Simulation summary

* NZP-type CaO24P6Zr4: HSE computed VBM–CBM gap 6.20 eV